Computed values

At the DFT (PBEsol) level, CuS [C2/c] shows a minimum Cu–neighbor distance d_min of 2.264 Å. According to DFT (PBEsol), eta2-CuAl [C2/m] (initialized in the P1̄ phase) has a minimum Cu–neighbor distance d_min of 2.377 Å. According to DFT (r2SCAN), CuMgO₂ [P2₁/m] has a minimum Cu–neighbor distance d_min of 1.954 Å. According to DFT (PBE), Cu2Te [C2/c] has a minimum Cu–neighbor distance d_min of 2.509 Å.